Calculated properties

Ag$_{3}$CuBr$_{4}$ in P-43m, #215 / DFT-PBEsol / m$_{e}$* 0.13 m₀
AlInCdO$_{4}$ in R3m, #160 / PBE+D3 / m$_{e}$* 0.22 m₀
HgCdMgTe$_{3}$ in Imm2, #44 / LDA+U / m$_{e}$* 0.06 m₀
FeTeS in Pmn2$_{1}$, #31 / DFT-r2SCAN / m$_{e}$* 0.44 m₀
SnPb$_{2}$GeCl$_{8}$ in P2/m, #10 / DFT-PBE / m$_{e}$* 0.53 m₀
Ag3In2BiO6 in C2/m / revPBE+D3(BJ) / m$_{e}$* 0.94 m₀
InGaSSe in R3m / PBE+D3 / m$_{e}$* 0.13 m₀
PtSnS$_{2}$Se$_{2}$ in Pm, #6 / PBE+D3(BJ) (remark: doubtful: the gap is so narrow that the bands may be inverted) / m$_{e}$* 0.66 m₀
δ-GaSe in P63mc / rev-vdW-DF2 / m$_{e}$* 0.10 m₀; vs observed: GaSe (phase not stated): electron mass 0.3 m_e (along c, direct-gap conduction band minimum)
Na$_{3}$BSe$_{3}$ in C2/c, #15 / LDA+SOC / m$_{e}$* 1.32 m₀
ZnMg$_{3}$Cd$_{4}$Te$_{8}$ in I-4m2, #119 / PBE+rVV10L / m$_{e}$* 0.11 m₀
Nb$_{2}$Ta$_{2}$Sr$_{3}$Ba$_{2}$O$_{15}$ in P3m1, #156 / vdW-DF / m$_{e}$* 0.80 m₀
CsK3Se5S in P1 / DFT-PBEsol / m$_{e}$* 0.57 m₀
ordered Sn$_{0.5}$Ge$_{0.5}$Se in Pmc2$_{1}$, #26, two-dimensional structure, 2-layer stack / DFT (LDA) / m$_{e}$* 0.35 m₀
YAl3P4 in Cm / vdW-DF-C09 / m$_{e}$* 0.60 m₀
GaIn$_{4}$P$_{2}$As$_{3}$ in Imm2, #44 / LAK / m$_{e}$* 0.07 m₀
TiZrSrBaO$_{6}$ in F-43m, #216 / WC / m$_{e}$* 0.58 m₀
Hg$_{2}$Sb$_{2}$Se$_{5}$S, two-dimensional structure / PBEsol+D3 / m$_{e}$* 0.16 m₀
ordered Sb$_{2}$Te$_{0.75}$S$_{2.25}$, two-dimensional structure / DFT-PBE / m$_{e}$* 0.20 m₀
SnPbCl$_{4}$ in Pmn2$_{1}$, #31 / r2SCAN+rVV10 / m$_{e}$* 0.87 m₀
BiAgK$_{2}$ in Cmcm, #63 / PW91 / m$_{e}$* 0.16 m₀
triclinic Cd₁₀Hg₂SeSTe₁₀ in P1 / DFT-PBEsol (remark: doubtful: the gap is so narrow that the bands may be inverted) / m$_{e}$* 0.03 m₀
α-MoO3 in Pnma / DFT-PBEsol / m$_{e}$* 0.90 m₀
Hf3SeS5 in P31m / DFT-PBE / m$_{e}$* 0.54 m₀